DFT results

Compound, Symmetry, Case, Method, Remark, Result, lab value
Xe, "P63/mmc, hexagonal", -1.2% biaxial strain in the (0001) plane, rVV10, -, "energy relative to the unstrained cell 0.891 meV/atom; mean in-plane stress, positive in tension -0.189 GPa", -
Sc2Zn2O5, P-3m1, -, RPA@r2SCAN, doubtful: it includes the strain energy of another functional's geometry, formation energy -2.7 eV/atom, -
wurtzite InSb, -, -, DFT-HSE06, doubtful: the gap is so narrow that the bands may be crossed or inverted, theoretical band gap 0.1 eV, "InSb (zincblende, F-43m): band gap = 0.17 eV (300 K)"
ε-Au3In, -, +0.75% biaxial strain in the (001) plane, vdW-DF-cx, -, theoretical band gap 0.0 eV, -
HgBe4S2Te3, "R3m, rhombohedral", -, PET-OMAD-S (machine-learned potential), -, lowest optical phonon at the zone centre (negative if imaginary) 19.45 cm⁻¹, -
Ti-Rh-Al compound TiRh2Al5, "Cm, monoclinic", -0.8% uniaxial strain along [001], DFT (LDA), -, density of states within about 0.2 eV of the Fermi level 0.529 states/eV per atom, -
Ti3Pt2NiSi3, P3m1, +2% uniaxial strain along [11-20], DFT-r2SCAN, -, volume 16 Å³/atom, -
Mn-Co-Pt-Ni compound MnCo2PtNi4, "P4/mmm, tetragonal", -, vdW-DF-cx, -, magnetic moment 1.1 μB/atom, -
CsAuSe2 (cesium gold selenide), "P4/mbm, tetragonal", at 2 GPa, DFT-HSE06, -, change in volume -8.521 %, -
PbSnSTe, "P2/m, monoclinic", -, vdW-DF3-opt1, -, theoretical band gap 0.0 eV, -
Sr2Cu2O5 (strontium copper oxide), "Pbam, orthorhombic", -1% uniaxial strain along [001], DFT-HSE06, -, volume 12 Å³/atom, -
Mg2SnSi2O8, "C2/m, monoclinic", -, DFT-HSE06, -, theoretical smallest direct gap 5.842 eV; hole mass (harmonic mean over directions) 2.757 m_e, -